First-principles data

Calculations on KTlAl2F8 [Cmmm] with DFT-PBEsol yield a volume of 13.5 Å³ per atom.